Q: What does LDA give for the (11-20) surface of InGa3AlP5 (space group R3m) (d_slab = 7.8 Å) (remark: doubtful: it includes the strain energy of another functional's geometry)?
A: The surface energy is 0.90 J/m2.

Task: estimate the EAM (force field) result for the (001) surface of Mo2Fe (space group Fmmm) (d_slab = 6.4 Å).
Answer: surface energy 2.41 J/m2

Task: estimate the PBE result for NaLiGaH2 (space group I4mm).
Answer: lattice constant a 3.012 Å and lattice constant c 14.38 Å

Q: What does PBE give for Cd2Zn3S3Te2 (space group R3m)?
A: The formation energy is -0.54 eV/atom.

Task: estimate the r2SCAN result for the (11-20) surface of ordered Mg0.5Zn0.5O (space group R3m) (d_slab = 9.7 Å).
Answer: ionization energy 5.68 eV

Q: What does PBE give for the (001) surface of WCr2Si6 (space group C222) (d_slab = 19.2 Å) (remark: doubtful: it includes the strain energy of another functional's geometry)?
A: The surface energy is 1.86 J/m2.

Task: estimate the MACE-MPA-0 (machine-learned potential) result for PtPdGeSi (space group Pmc2_1).
Answer: volume 15.8 Å³/atom

Q: What does PW91 give for S substituting for Se (2-fold site) in Ba3SrH6N2Se12 (space group P-6) (1 in 12) (remark: doubtful: it includes the strain energy of another functional's geometry)?
A: The substitution energy is -0.24 eV.

Q: What does PBEsol give for P substituting for N (site 4 of 4) in HfZr5N6 (space group Pmmm) (1 in 12)?
A: The density of states within about 0.4 eV of the Fermi level is 0.324 states/eV per atom.

Task: estimate the LDA result for a sheet of HfSn3S4Se4.
Answer: hole mass (harmonic mean over directions) 0.411 m_e

Q: What does PBEsol+D3(BJ) give for the (100) surface of InAlO3 (space group C2/m) (d_slab = 12.8 Å) (remark: doubtful: it includes the strain energy of another functional's geometry)?
A: The surface energy is 0.79 J/m2.

Task: estimate the PBEsol result for the (10-10) surface of PdNi (space group R-3m) (d_slab = 3.8 Å).
Answer: net magnetic moment 0.57 μB/atom

Q: What does PBEsol give for La substituting for Hf in Na2ZnHfO4 (space group C2/m) (x_La = 16.7%) (remark: doubtful)?
A: The net spin moment of the cell is 0.324 μB and the largest spin moment on one atom is 0.049 μB.

Q: What does LDA give for ordered Sn0.625Si0.375 (space group P-43m) (remark: doubtful: so small a gap may close between the k-points)?
A: The computed band gap is 0.10 eV.

Task: estimate the PBE+D3 result for the (110) surface of ordered NaBr0.5Cl0.5 (space group P4/mmm) (d_slab = 8.7 Å).
Answer: ionization energy 6.69 eV

Q: What does MACE-MPA-0 (machine-learned potential) give for Sn2GeSiO8 (space group Cmm2)?
A: The formation energy is -1.98 eV/atom.

Task: estimate the TPSS result for a neutral Y vacancy in Be2YN2Br (space group P-6m2) (24-atom supercell, elemental reference states) (remark: doubtful: it includes the strain energy of another functional's geometry).
Answer: formation energy 4.38 eV

Q: What does MS2 give for TiMo (space group Cmmm)?
A: The computed band gap is 0.00 eV.

Q: What does PW91 give for the (10-10) surface of NaBaP (space group P-62m) (6.8 Å film)?
A: The surface energy is 0.68 J/m2.

Q: What does PBEsol give for a neutral Al vacancy in ordered Ga0.5Al0.5N (space group P3m1) (36-atom supercell)?
A: The computed widest gap near the Fermi level is 2.155 eV.

Q: What does HSE06@PBE give for a sheet of ordered InSe0.5S0.5 (space group P6_3mc) (1L nanosheet)?
A: The computed band gap is 2.51 eV.

Task: estimate the r2SCAN result for the (111) surface of fcc Al (d_slab = 11.5 Å).
Answer: density of states within about 0.2 eV of the Fermi level 0.407 states/eV per atom

Q: What does PET-OMat-S (machine-learned potential) give for LaCo2Ni2Zn (space group Ama2)?
A: The shear modulus (Hill average) is 46.13 GPa, the Young's modulus (Hill average) is 122.3 GPa, the highest zone-centre vibration of the computed cell is 287.0 cm⁻¹, the energy of mixing from LaNi4Zn and LaCo4Zn in the P-6m2 structure is 24.42 meV/atom, the Poisson's ratio (Hill average) is 0.325 and the longitudinal speed of sound in a polycrystal is 4.680 km/s.

Q: What does r2SCAN+rVV10 give for a neutral Sb-on-Te antisite (site 9 of 9) in BiSb5Te9 (space group P1) (30-atom cell, from the pure elements) (remark: doubtful: it includes the strain energy of another functional's geometry)?
A: The formation energy is 0.84 eV.